Simulation summary

| Crystal | Symmetry | Theory | Remark | Magnetization M [μ_B/atom] |
|---|---|---|---|---|
| Be2PoTe | I-42d | r²SCAN | - | 0.0 |
| Mg7CdO8 | P4/mmm | HSE06 | - | 0.0 |
| Zr3Te4 | P63/m | r2SCAN+rVV10 | - | 0.0 |
| Mn5Ti(PO4)6 | P1 | r2SCAN+U | the magnetic order is undecided | 0.4 |